Computed values

pair of adjacent Se vacancies in the same plane of a freestanding puckered SnSe monolayer; rev-vdW-DF2; most stable charge with Fermi level in mid gap: 0.00 e
P substitutional at the S site of freestanding single-layer 1T-ZrS2; rev-vdW-DF2 (remark: a further charge may be stable); most stable charge with Fermi level in mid gap: -1 e
Mo adatom on a freestanding h-BN monolayer; HSE06 (remark: a further charge may be stable); most stable charge with Fermi level in mid gap: 0.00 e; highest stable charge: 1 e; lowest stable charge: 0.00 e
Si substitutional at the Mo site of freestanding single-layer 2H-MoTe2; r²SCAN+rVV10; most stable charge with Fermi level in mid gap: 0.00 e
Pd on S's site in free-standing monolayer 2H-WS2; dielectric-dependent range-separated hybrid r²SCAN; most stable charge with Fermi level in mid gap: 0.00 e; highest stable charge: 0.00 e; lowest stable charge: -1 e
F substitutional at the S site of freestanding single-layer 1T-HfS2; rev-vdW-DF2; most stable charge with Fermi level in mid gap: 1 e
single C atom adsorbed on a suspended 2H-MoSe2 monolayer; HSE06 (remark: a further charge may be stable); most stable charge with Fermi level in mid gap: 0.00 e; highest stable charge: 1 e; lowest stable charge: 0.00 e
P substitutional at the Se site of freestanding single-layer 2H-WSe2; dielectric-dependent range-separated hybrid r²SCAN; most stable charge with Fermi level in mid gap: -1 e; highest stable charge: 0.00 e; lowest stable charge: -1 e
an adatom of Co on free-standing monolayer phosphorene; r²SCAN+rVV10; most stable charge with Fermi level in mid gap: 0.00 e
P on Sb's site in free-standing monolayer antimonene (buckled honeycomb); rev-vdW-DF2; most stable charge with Fermi level in mid gap: 0.00 e
Ni substitutional at the Mo site of freestanding single-layer 2H-MoS2; dielectric-dependent range-separated hybrid r²SCAN; most stable charge with Fermi level in mid gap: 0.00 e; highest stable charge: 1 e; lowest stable charge: -1 e
an adatom of H on free-standing monolayer 1T-SnSe2; dielectric-dependent range-separated hybrid r²SCAN; most stable charge with Fermi level in mid gap: 1 e; highest stable charge: 1 e; lowest stable charge: -1 e
single-atom Au adsorbate on the S face of unsupported Janus 2H MoSSe monolayer; dielectric-dependent range-separated hybrid r²SCAN; most stable charge with Fermi level in mid gap: 0.00 e; highest stable charge: 1 e; lowest stable charge: -1 e
Li adatom on a freestanding 1T-phase SnS2 monolayer; HSE06; most stable charge with Fermi level in mid gap: 1 e; highest stable charge: 1 e; lowest stable charge: 0.00 e
substitutional F on the O site in freestanding SnO monolayer; rev-vdW-DF2; most stable charge with Fermi level in mid gap: 1 e
C substitutional at the Se site of freestanding single-layer 1T-PtSe2; HSE06 (remark: a charge is only barely stable); most stable charge with Fermi level in mid gap: 0.00 e; highest stable charge: 0.00 e; lowest stable charge: -1 e
C replacing one S atom in isolated 1L puckered SnS; dielectric-dependent range-separated hybrid r²SCAN (remark: a further charge may be stable); most stable charge with Fermi level in mid gap: 0.00 e; highest stable charge: 2 e; lowest stable charge: -2 e
interstitial atom of Ni sitting inside the free-standing GaSe monolayer; HSE06; most stable charge with Fermi level in mid gap: 0.00 e; highest stable charge: 1 e; lowest stable charge: 0.00 e
K adatom on a freestanding 1T-phase PtS2 monolayer; HSE06; most stable charge with Fermi level in mid gap: 1 e; highest stable charge: 1 e; lowest stable charge: 0.00 e
H adatom on a freestanding 1T-phase HfSe2 monolayer; rev-vdW-DF2; most stable charge with Fermi level in mid gap: 1 e
substitutional Ni on the Pd site in a freestanding pentagonal PdS2 monolayer; dielectric-dependent range-separated hybrid r²SCAN; most stable charge with Fermi level in mid gap: 0.00 e; highest stable charge: 0.00 e; lowest stable charge: -1 e
F on Se's site in free-standing monolayer WSSe (Janus 2H); HSE06; most stable charge with Fermi level in mid gap: 0.00 e; highest stable charge: 1 e; lowest stable charge: -1 e